Calculated properties

| compound | case | method | remark | result |
|---|---|---|---|---|
| otherwise unpassivated Si(001)-(2×1) with Ge in the topmost layer | reaction SiHCl2* → SiHCl* + Cl* (decomposition of an adsorbed fragment; the group's Cl moves to a surface Ge atom that is three or more bonds from its site, and its Si atom bonds to a surface Ge atom that is two bonds from its site) at the two atoms of one dimer (Ge-SiHCl2 and Ge-H), A = 2.36 nm² per surface cell | HSE06-D3(BJ)//r²SCAN+rVV10 | r2SCAN+rVV10 missed its lab check on barriers; the reference surface relaxed to a lower form | reverse barrier 0.40 eV |
| the reaction WF6* + AlH3* → WF5* + AlH3F* on W(110) | - | RPBE//rev-vdW-DF2 | an adsorbed state has a lower form, perhaps behind a barrier; the path may rise further; only an estimate, as no saddle converged | transition-state energy relative to the separately adsorbed reactants 0.28 eV |